Hf(OEt)4 adsorbed on hydroxylated monoclinic ZrO2(-111), with 4.5 bridging OH per nm² (not dissociated, surface concentration 0.56E14 cm-2) was studied in r2SCAN+rVV10 (remark: a bond of the surface opens), where its shortest bond from adsorbate O to surface Zr equals 2.17 Å, its shortest bond from adsorbate Hf to surface O equals 2.14 Å, its shortest hydrogen bond (O-H···O, from the surface's H to the acceptor) equals 1.87 Å, its largest change in Hf-O bond length on adsorption equals 0.260 Å and its largest change in C-O bond length on adsorption equals 0.030 Å.